Formula	Space group	Method	V/N [Å³/atom]
half-Heusler YPdBi	F-43m	DFT (r2SCAN)	24.9